Computed values

L10 NiPt in P4/mmm, #123, (110)-oriented surface, film 9.5 angstroms in thickness
functional: DFT (r2SCAN)
density of electronic states g(E) within roughly 0.2 eV on either side of the Fermi level: 1.063 states/eV per atom
spin polarisation in the vicinity of the Fermi level: -64.80 %
max. atomic spin moment m_s: 0.985 Bohr magnetons

Nb2W2Se5Te3 in P3m1, Sb substituting for Te (site 1 of 3), 1 in 9
functional: r2SCAN+rVV10
remark: doubtful
density of electronic states g(E) within roughly 0.4 eV on either side of the Fermi level: 0.523 states/eV per atom

Mg3Zn2CdO6 in P31m, #157, Cu at the Zn position, site fraction 1/6
functional: hybrid DFT (HSE06)
remark: doubtful
calculated largest eigenvalue gap in the neighborhood of the Fermi level: 2.698 eV

Ta2VW3 in Cmmm, (010) surface, 4.5 Å film
functional: PET-MAD-S 1.6 (machine-learned potential)
specific surface energy: 3.07 J m-2

AgTeSe2 in I4/mmm, #139
functional: DFT (r2SCAN)
crystallographic density D_x: 6.959 g/cm3
mean nearest-neighbour distance: 2.862 Å
cell length a: 5.724 Å
unit cell dimension c: 5.731 Å
mean Te–neighbor distance (6 nearest neighbors): 2.863 Å
mean Se–neighbor distance (6 nearest neighbors): 2.863 Å

GeSi5N8 in I-4, neutral Si vacancy (site 2 of 2), 28-atom cell
functional: PBE0
calculated largest eigenvalue gap in the neighborhood of the Fermi level: 2.381 eV
calculated E_LUMO − E_HOMO: 2.123 eV
total spin magnetic moment of the cell: 4 Bohr magnetons
max. atomic spin moment m_s: 0.488 Bohr magnetons

MgCd2ZnS2O2 in Amm2, #38, (110)-oriented surface, film 7.0 angstroms in thickness
functional: DFT-PBE
CBM depth below vacuum: 4.16 eV

SnGe3Si2N8 in Pm, #6
functional: DFT-PBE
cell length a: 8.042 Å
lattice constant b: 3.109 Å
unit cell dimension c: 8.153 Å

NaOH in Pbcm, #57, neutral O vacancy, 24-atom supercell, referenced to the pure elements
functional: PBEsol+D3
E_f: 4.02 eV

Na2LiSc3N3Cl3 in Cm, #8
functional: DFT-PBEsol
VRH shear modulus G: 40.46 GPa
isotropic Young's modulus in the Voigt–Reuss–Hill (VRH) scheme: 100.5 GPa
Γ-point frequency of the computational cell's topmost phonon branch: 571.6 cm-1
mixing energy relative to NaScNCl and LiScNCl in the R3m structure: 1.065 meV per atom
Poisson's ratio (Voigt–Reuss–Hill average): 0.242
longitudinal sound velocity v_l (polycrystalline): 6.264 km s⁻¹

SnSi5C6 in P31m, #157, Fe at the Si position (site 2 of 2), site fraction 1/15
functional: DFT (r2SCAN)
cell length a: 5.488 Å
unit cell dimension c: 5.163 Å
average bond length at the dopant site (4 nearest neighbors): 2.010 Å
relative change in volume per atom: 0.800 %

FePt3 in Pmmm, #47
functional: DFT-PBE
cell length a: 2.746 Å
lattice constant b: 3.884 Å
unit cell dimension c: 5.593 Å
crystallographic density D_x: 17.84 g/cm3
mean nearest-neighbour distance: 2.716 Å
mean Pt–neighbor distance (12 nearest neighbors): 2.769 Å
expt.: FePt3 (isoferroplatinum, Pm-3m): density = 18.41 g/cm³ (calculated from X-ray cell)